At the PET-MAD-S 1.6 (machine-learned potential) level, tetragonal Ta<sub>7</sub>Pt (space group #139) (-0.5% [100] uniaxial strain) shows a lowest zone-center optical phonon frequency (negative if imaginary) of 98.58 1/cm.
According to DFT-PBEsol, LaAgSi (space group I41md) (+1.2% biaxial strain in the (001) plane) has a lowest zone-center optical phonon frequency (negative if imaginary) of 75.18 1/cm.
According to SG4, Sr2ThLi2S5 (space group C2/m) has a lowest zone-center optical phonon frequency (negative if imaginary) of 69.26 1/cm.
According to DFT-HSE06, monoclinic AlGaTe<sub>3</sub> (space group #9) (+1% isotropic strain within the (100) plane) has a lowest zone-center optical phonon frequency (negative if imaginary) of 36.72 1/cm.
At the DFT-PBEsol level, tetragonal Fr<sub>2</sub>MoOCl<sub>5</sub> (space group #107) shows a lowest zone-center optical phonon frequency (negative if imaginary) of 20.73 1/cm.
According to MACE-MPA-0 (machine-learned potential), NiCu3 (space group Pm-3m) (on the lattice of NiPt3) has a lowest zone-center optical phonon frequency (negative if imaginary) of 100.5 1/cm.
At the DFT-PBEsol level, orthorhombic Al<sub>4</sub>As<sub>3</sub>Sb (space group #25) (under 6 GPa) shows a lowest zone-center optical phonon frequency (negative if imaginary) of 52.73 1/cm, a mean phonon thermal conductivity κ<sub>ph</sub> at a temperature of 300 K of 25.16 W/mK and an isotropic average of the lattice thermal conductivity tensor at 300 K in the absence of isotopic disorder of 25.39 W/mK.
At the DFT-r2SCAN level, trigonal Fe<sub>2</sub>Ga<sub>2</sub>Ge (space group #164) (remark: not the ground state) shows a lowest zone-center optical phonon frequency (negative if imaginary) of 77.38 1/cm.
According to DFT-PBEsol, Eu4MgSe2Te3 (space group R3m) has a lowest zone-center optical phonon frequency (negative if imaginary) of 38.81 1/cm.
At the DFT-PBEsol level, AgIn2PSe2 (space group I-4m2) (+1% biaxial strain in the (001) plane) shows a lowest zone-center optical phonon frequency (negative if imaginary) of 31.63 1/cm.
At the DFT-r2SCAN level, trigonal InSbTeO<sub>6</sub> (space group #149) shows a lowest zone-center optical phonon frequency (negative if imaginary) of 43.52 1/cm.
According to MACE-MPA-0 (machine-learned potential), trigonal Ga<sub>3</sub>NAs<sub>2</sub> (space group #156) ((10-10)-plane biaxial strain: +2.4%, cell clamped out of plane) has a lowest zone-center optical phonon frequency (negative if imaginary) of 55.89 1/cm.
According to DFT-PBEsol, monoclinic RhCuTe<sub>4</sub> (space group #10) (+1.6% [100] uniaxial strain) has a lowest zone-center optical phonon frequency (negative if imaginary) of 65.57 1/cm.
At the DFT (LDA) level, orthorhombic GeO (space group #44) (under 2 GPa) shows a lowest zone-center optical phonon frequency (negative if imaginary) of 129.6 1/cm.
At the DFT-r2SCAN level, K2MgGeTe4 (space group I-42m) shows a lowest zone-center optical phonon frequency (negative if imaginary) of 56.69 1/cm.
At the PET-OMAD-S (machine-learned potential) level, monoclinic Rb<sub>2</sub>YScSe<sub>4</sub> (space group #10) shows a lowest zone-center optical phonon frequency (negative if imaginary) of 57.95 1/cm.
According to MACE-MPA-0 (machine-learned potential), Hf3NbC4 (space group Cmmm) has a lowest zone-center optical phonon frequency (negative if imaginary) of 124.0 1/cm.
At the Stillinger-Weber (force field) level, tetragonal CdHgZn<sub>2</sub>Se<sub>4</sub> (space group #111) (cell parameters taken from CdHgZn<sub>2</sub>S<sub>4</sub>) shows a lowest zone-center optical phonon frequency (negative if imaginary) of 72.33 1/cm.
At the r2SCAN+D3(BJ) level, rhombohedral Ca<sub>2</sub>LaN<sub>2</sub> (space group #166) shows a lowest zone-center optical phonon frequency (negative if imaginary) of 54.79 1/cm.
According to DFT (LDA), Be2Si (space group Fm-3m) has a lowest zone-center optical phonon frequency (negative if imaginary) of 371.4 1/cm.
At the DFT-PBEsol level, orthorhombic Cs<sub>2</sub>VI<sub>3</sub>F (space group #71) (+3% strain along the [010] axis, no transverse cell relaxation) shows a lowest zone-center optical phonon frequency (negative if imaginary) of 25.12 1/cm.
At the DFT-PBEsol level, monoclinic ZrTi<sub>3</sub>Si<sub>4</sub> (space group #8) (+2% [100] uniaxial strain) shows a lowest zone-center optical phonon frequency (negative if imaginary) of 160.8 1/cm.
According to DFT-HSE06, tetragonal TiWSi (space group #129) has a lowest zone-center optical phonon frequency (negative if imaginary) of 115.0 1/cm.
According to MACE-MPA-0 (machine-learned potential), orthorhombic Cu<sub>2</sub>Ag (space group #63) has a lowest zone-center optical phonon frequency (negative if imaginary) of 73.99 1/cm.